DFT results

When Na2Ba2O in Fd-3m, No. 227 is calculated with r²SCAN, the atomic volume is 41.9 A^3/atom.

We ran r²SCAN on half-Heusler TaIrGe and found that its crystal density is 13.82 g cm⁻³ and its E_coh is 7.02 eV atom⁻¹.

When CsGaTe2 in I-4m2, No. 119 is calculated with r²SCAN+rVV10, the crystal density is 5.29 g cm⁻³, the E_hull (compound itself excluded from the hull) is 79 meV atom⁻¹ and the E_coh is 3.02 eV atom⁻¹.

We ran r²SCAN on TcBe2 in P-62m and found that its formation energy from the elements is 0.36 eV atom⁻¹.